1. rhombohedral SbI3 in R-3: PBE+D3(BJ) formation energy per atom -0.67 eV/atom [observed: formation enthalpy -100.4 kJ/mol, or -0.2601 eV/atom (hexagonal, 298 K)]
2. CuInO2 in C2/m, Cd substituting for Cu, under +0.75% of biaxial strain in the (11-20) plane, 1 in 9: PBEsol substitution energy -0.06 eV
3. monoclinic CoNiGeSi in P2₁, #4, (0 0 1)-oriented surface, 9.2 Å film: LDA work function 4.62 eV
4. trigonal SnSSe in P3m1, #156, 2D sheet, 1 layer: PBE+D3(BJ) energy of cleavage 0.34 J m⁻²